Computed values

DFT-LDA run on TaS2 (tantalum(IV) sulfide), two-dimensional (2D) nanosheet, two stacked monolayers, same orientation, sulfur over hollow sites finished: mean density of states in a window of roughly ±0.2 eV centred on EF = 0.725 states/eV per atom, bilayer binding energy = 0.353 J/m2